{"formula": "BaTiO₃(010) (Amm2)/RbAu(110) (Pm3̄m), lattice match 3", "xc": "r²SCAN+rVV10", "ideal work of separation [J/m2]": 0.864, "shortest nearest-neighbour distance across the interface [angstrom]": 2.71, "dipole-induced potential shift at the interface [eV]": 1.22}
{"formula": "I4/mmm In(101) on F-43m InAs(111)A", "xc": "r²SCAN+rVV10", "remark": "this method failed a lab check: work of separation", "ideal work of separation [J/m2]": 1.06}